Calculated properties

With DFT-r2SCAN, we obtain for orthorhombic strontium bismuth tantalum oxide (Cmc21, #36) a heat of formation of -2.60 eV atom⁻¹.
Calculations on PuCo2B2 (I4/mmm, #139) with DFT-r2SCAN yield a magnetic moment per atom of 1.02 μB per atom.